Formula	Symmetry	System	Theory	Remark	Formation energy [eV]
K3AuSe2	R-3c	neutral Se interstitial, 24-atom cell, from the pure elements	r2SCAN	-	0.5
AgAlGeS4	I-4	neutral Al vacancy, 35-atom cell, from the pure elements	r2SCAN+D3(BJ)+SOC	doubtful: it includes the strain energy of another functional's geometry	6.5
Y$_2$Pd$_4$ZnSi$_3$	P-4m2, #115	neutral native yttrium interstitial, 30-atom supercell, elemental reference states	PBEsol	-	3.2
Ru$_5$Rh$_4$Pt	Pm, #6	neutral ruthenium vacancy defect (site 3 of 5), 40-atom supercell, elemental reference states	HSE06	doubtful: it includes the strain energy of another functional's geometry	2.2
Fe2CoNi	Cm	neutral Fe-on-Ni antisite, 36-atom cell, from the pure elements	r2SCAN+rVV10	doubtful: it includes the strain energy of another functional's geometry	-0.2
Ca$_2$LaGa$_6$	P-31m, #162	neutral calcium vacancy defect, 54-atom supercell, elemental reference states	r2SCAN	doubtful	3.5
Sc$_{10}$In$_3$Te$_3$	P-62m, #189	neutral scandium vacancy defect (next to 3 In, 2 Sc and 3 Te), 32-atom supercell, elemental reference states	r2SCAN+rVV10	-	1.4
In4SbSe3	I4/mmm	neutral Sb-on-Se antisite (site 2 of 2), 32-atom cell, from the pure elements	PET-MAD-S 1.6 (machine-learned potential)	-	1.0
ScAlN2	Pm	neutral Al vacancy (site 3 of 4), 32-atom cell, from the pure elements	PBEsol	doubtful: the cell, or its vacuum, may be too small for this result	8.2
Zr$_2$S$_3$	C2/m, #12	neutral sulfur vacancy defect (site 2 of 2), S-rich environment, 30 atoms per supercell	r2SCAN+D3(BJ)-ATM	-	4.1
Mg2Cd3Se3Te2	Cm	neutral Cd-on-Te antisite (next to 1 Cd and 3 Mg), 30-atom cell, from the pure elements	LDA	doubtful: it includes the strain energy of another functional's geometry	3.6
HfZrTi2N4	P4/mmm	neutral Hf vacancy, 32-atom cell, from the pure elements	r2SCAN	-	3.1
SbAuF6	P-1	neutral Au vacancy, 32-atom cell, from the pure elements	r2SCAN	doubtful: it includes the strain energy of another functional's geometry	-0.4
CrIr$_2$Rh	P4/mmm, #123	neutral rhodium vacancy defect, 32-atom supercell, elemental reference states	BEEF-vdW	doubtful: it includes the strain energy of another functional's geometry	2.6
TaPt$_2$S$_2$Se$_4$	P3m1, #156	neutral sulfur-on-selenium antisite defect (site 2 of 4), 36-atom supercell, elemental reference states	r2SCAN+rVV10	doubtful: it includes the strain energy of another functional's geometry	-0.4
Ca$_3$MgAg$_2$	P4/mmm, #123	neutral magnesium vacancy defect, 24-atom supercell, elemental reference states	HSE06	doubtful: it includes the strain energy of another functional's geometry	0.7
Rh$_2$Pt	Pnma, #62	neutral platinum vacancy defect, Rh-rich environment, 24 atoms per supercell	BEEF-vdW	doubtful: it includes the strain energy of another functional's geometry	1.4
tetragonal ZrOS	P4/nmm	neutral Zr vacancy, 24-atom cell, from the pure elements	HSE06	doubtful: it includes the strain energy of another functional's geometry	12.2
Ru$_3$Co	P-6m2, #187	neutral cobalt-on-ruthenium antisite defect (next to 3 Co and 9 Ru), Co-rich environment, 36 atoms per supercell	HSE06	doubtful: it includes the strain energy of another functional's geometry	-1.4
Al$_5$P$_2$AsSb$_2$	Cm, #8	neutral phosphorus vacancy defect (site 1 of 2), 30-atom supercell, elemental reference states	PBEsol	-	3.3
HfMoSi$_4$	P4/mmm, #123	neutral silicon vacancy defect (9-fold site), 24-atom supercell, elemental reference states	BEEF-vdW	doubtful: it includes the strain energy of another functional's geometry	2.1
Sn$_4$PtS$_9$Se	P3m1, #156	neutral tin vacancy defect (site 3 of 4), 45-atom supercell, elemental reference states	rVV10	-	2.8
YbRu$_2$Ge$_2$	I4/mmm, #139	neutral ytterbium vacancy defect, 25-atom supercell, elemental reference states	PET-OMat-S (machine-learned potential)	-	4.0
In$_3$Ga$_4$PAs$_6$	R3m, #160	neutral gallium-on-indium antisite defect (site 1 of 3), 42-atom supercell, elemental reference states	r2SCAN	-	-0.3
Mg3S2Se	Cc	neutral Mg vacancy (site 2 of 3), 72-atom cell, from the pure elements	PBEsol	-	6.0
Y$_4$ZnSe$_3$	I4/mmm, #139	neutral yttrium vacancy defect (next to 5 Se and 1 Zn), 32-atom supercell, elemental reference states	r2SCAN	-	2.2
In3Ga4AsSb6	Cm	neutral In-on-Sb antisite (site 3 of 6), 42-atom cell, from the pure elements	LDA	doubtful: it includes the strain energy of another functional's geometry	1.2
WMoS3Se	-	neutral Se vacancy in a sheet, 36-atom cell, from the pure elements	r2SCAN+SOC	doubtful: it includes the strain energy of another functional's geometry	2.4
ZrAuInSn	Pmmm, #47	neutral zirconium vacancy defect, 32-atom supercell, elemental reference states	MACE-MPA-0 (machine-learned potential)	-	1.1
MgZnGa4O8	R3m	neutral Zn-on-Mg antisite, 56-atom cell, from the pure elements	optB88-vdW	doubtful: it includes the strain energy of another functional's geometry	3.3
Ta$_4$AlSi	P4/mcc, #124	neutral boron in an interstitial position, 24-atom supercell, elemental reference states	LDA	doubtful: it includes the strain energy of another functional's geometry	0.4
Y$_3$Pt$_8$Cu	P1, #1	neutral platinum vacancy defect (site 4 of 4), 36-atom supercell, elemental reference states	SevenNet-l3i5 (machine-learned potential)	-	1.5